First-principles data

Al5As3Se3 [Pm], neutral As-site vacancy (VAs) (site 2 of 2), 33-atom supercell, referenced to the pure elements by DFT-PBEsol -> defect formation energy 3.88 eV
Ge3C2 [Imm2], neutral interstitial H (H(i)), 30-atom host supercell, Ge-rich regime by PET-MAD-S 1.6 (machine-learned potential) -> defect formation energy 1.13 eV
ordered LaP0.8Sb0.2 [C2/m], neutral P-site vacancy (VP) (site 1 of 2), 30-atom supercell, referenced to the pure elements by r2SCAN+SOC (remark: doubtful: it includes the strain energy of another functional's geometry) -> defect formation energy 3.50 eV
RbNaHgF6 [P312], neutral Rb interstitial, 27-atom cell, from the pure elements by DFT-HSE06 (remark: doubtful: it includes the strain energy of another functional's geometry) -> defect formation energy -6.61 eV
YSb4Te7 [P-3m1], neutral Sb interstitial, 36-atom cell, from the pure elements by optB88-vdW (remark: doubtful: it includes the strain energy of another functional's geometry) -> defect formation energy 1.65 eV
Zr3Ta4C7 [P1], neutral C vacancy (site 3 of 7), 42-atom cell, from the pure elements by PET-OMAD-S (machine-learned potential) -> defect formation energy 0.97 eV
ordered PbS0.75Te0.25 [Pm], neutral Pb-site vacancy (VPb) (site 1 of 4), 32-atom supercell, referenced to the pure elements by MACE-MPA-0 (machine-learned potential) (remark: doubtful: it includes the strain energy of another functional's geometry) -> defect formation energy 1.15 eV
AuCu5Sn4 intermetallic [P1], neutral native Cu interstitial (Cu(i)), 30-atom supercell, referenced to the pure elements by DFT-PBEsol -> defect formation energy -0.05 eV
Sc3Ge4 [Cmcm], neutral Ge-on-Sc antisite (8-fold site), 42-atom cell, Sc-rich by DFT-PBEsol -> defect formation energy 4.71 eV
AuSn3 intermetallic [C2], neutral Au-site vacancy (VAu) (site 2 of 3), 32-atom host supercell, Sn-rich regime by MACE-MPA-0 (machine-learned potential) -> defect formation energy 0.44 eV
AlBN2 [P-4m2], neutral Al-site vacancy (VAl), 32-atom supercell, referenced to the pure elements by MACE-MPA-0 (machine-learned potential) -> defect formation energy 5.74 eV
zirconium tantalum aluminum carbide ZrTa2AlC2 [P6_3/mmc], neutral interstitial O (O(i)), 48-atom supercell, referenced to the pure elements by DFT-HSE06 (remark: doubtful: it includes the strain energy of another functional's geometry) -> defect formation energy -3.57 eV